r²SCAN run on GaLa2Pt (010) surface (P2_1/m), 6.5-Å-thick slab finished: surface energy = 0.97 J/m2
r²SCAN run on AgCu9 (100) surface (C2/m), 12.1-Å-thick slab finished: calculated band gap = 0.00 eV